DFT results

compound; symmetry; case; method; remark; result
amorphous oxide with a metal composition of In:Ga:Zn = 10:1:1; -; "O atom (bonded to 3 In; 2.80 Å from the defect) at an O vacancy holding one H (charge -1; as H on metal; the missing O was bonded to 4 In; nearest metals In at 2.0 Å, In at 2.4 Å, Zn at 2.6 Å, In at 2.8 Å and In at 2.8 Å)"; r²SCAN; "such values missed their lab check; a learned potential made the glass; it may ionize in a larger cell; metals trap two of the electrons, and in HSE06 such forms are almost never as stable as charge +1; includes a lasting rearrangement of the glass"; "¹⁷O NMR quadrupolar coupling parameter C_Q 3.72 MHz; EFG asymmetry parameter η 0.35"
β-Si3N4; P63/m; Rh on Si's site, charge 0, spin 1/2, about Cs symmetry, nucleus: N with 2 Si at 1.71 to 1.72 Å and 1 Rh at 1.84 Å, 1.84 Å from the atom with the most spin; HSE; -; "principal component of A(¹⁴N) with the smallest absolute value 7.35 MHz; intermediate-magnitude principal value of the ¹⁴N hyperfine tensor 11.5 MHz; A(¹⁴N) principal value (largest in magnitude) 29.2 MHz; core-polarization correction to the ¹⁴N Fermi-contact hyperfine coupling -3.82 MHz"